Computed values

When Sn3Zr5S in P63/mcm is calculated with r2SCAN meta-GGA, the DOS within ~0.4 eV of EF is 0.465 states/eV per atom.

We ran TASK on a sheet of ordered WSe0.5Te1.5 in P21/m (number of layers: 2) and found that its E_vac − E_CBM is 3.17 eV.

When a neutral In vacancy defect in AlInLa in P31m (periodic cell with 27 atoms) is calculated with r2SCAN+SOC, the DOS within ~0.4 eV of EF is 0.594 states/eV per atom.

We ran r2SCAN meta-GGA on a neutral Mn-on-P antisite in MnAg3P2O8 in P-1 (42-atom cell, chemical potentials of the pure elements) and found that its ΔEf is 3.46 eV.

When MnTiS4 in P2/m is calculated with HSE12s, the maximum local spin moment is 3.671 Bohr magnetons.

When I on the Br site in Rb2SeBr4 in I4/mmm (1 out of 16) is calculated with DFT (PBEsol), the substitutional energy is 0.35 eV.

We ran BEEF-vdW on Au2Ag7Ga2 in C2/m and found that its DOS within ~0.4 eV of EF is 0.272 states/eV per atom.

When vanadium on the Ta site (site 1 of 3) in 4H(a)-TaSe2 (1 out of 12) is calculated with SevenNet-0 (machine-learned potential) (remark: doubtful: it includes the strain energy of another functional's geometry), the substitutional energy is 0.19 eV.

When AlRu2W(110) in Fm-3m (thickness t = 10.7 Å) is calculated with vdW-DF-cx, the electron work function is 4.93 eV.

We ran DFT (PBEsol) on Pb substituting for Sn in CaSnS2 in P4/nmm (1 in 8) and found that its substitutional energy is -0.17 eV.

We ran r2SCAN meta-GGA on Br substituting for Se (3-fold site) in LaZr4Se8 in R-3m (1 in 16) and found that its cell length a is 7.589 Å, its lattice constant c is 21.24 Å, its average distance from the dopant site to its 3 nearest neighbors is 2.838 Å and its atomic volume change ΔΩ/Ω0 is -0.111 %.

We ran r2SCAN meta-GGA on substitutional Si in Rh (1 out of 27) and found that its substitutional energy is -1.41 eV.

When a neutral Sb vacancy defect (next to 1 Al, 1 Ga and 2 In) in AlGaInSb3 in Cm (36-atom cell, chemical potentials of the pure elements) is calculated with DFT (PBEsol) (remark: doubtful), the ΔEf is 2.26 eV.

We ran HSEsol on PtMn3(311) in Pm-3m (thickness t = 5.4 Å) (remark: doubtful: it includes the strain energy of another functional's geometry) and found that its surface energy per unit area is 0.49 J m-2.

We ran r2SCAN meta-GGA on Cl on the O site (site 3 of 3) in Ca3SiO5 in P63mc (1 out of 20) and found that its substitutional energy is 5.12 eV.

When a (110) film of Zr3AlN (about 10 Å thick) is calculated with HSE06 hybrid DFT, the electron work function is 3.21 eV.